monoclinic ZnWO4(010)/orthorhombic Ba2ZnAs2(010); r²SCAN+rVV10; work of separation: 0.961 J/m²; shortest distance across: 2.49 Å; interface dipole: 2.13 eV
cubic Na(110)/rhombohedral RbNdS2(10-14); r²SCAN+rVV10 (remark: this method failed a lab check: work of separation); work of separation: 0.315 J/m²
Cmcm BaPd(010) on Fm-3m K2S(110), fit 3; r²SCAN+rVV10 with HSE06 band edges (remark: this method failed a lab check: a barrier's change between two metals on one substrate); electron barrier: 0.317 eV; hole barrier: 3.04 eV
Al2Hf5N3 in R-3m, #166; r²SCAN; shear modulus: 131 GPa; Young's modulus: 317 GPa